Computed values

Task: estimate the r2SCAN result for tetragonal LiGdCl$_4$ in I4$_1$/a.
Answer: Bader partial charge averaged over Li sites 0.91 e, Bader partial charge averaged over Gd sites 2.15 e and Bader partial charge averaged over Cl sites -0.76 e

Task: estimate the r²SCAN+U+rVV10 result for monoclinic CsTiI$_3$ in C2/c.
Answer: bulk modulus B$_0$ 16 GPa

Task: estimate the r2SCAN result for orthorhombic Sc$_3$Si$_5$ in Fdd2.
Answer: bulk modulus B$_0$ 96 GPa

Task: estimate the HSE06 result for orthorhombic Ba$_3$GeI$_2$ in Fddd.
Answer: calculated direct band gap 0.57 eV, calculated SOC-corrected band gap 0.57 eV and calculated minimum vertical band gap in the presence of SOC 0.57 eV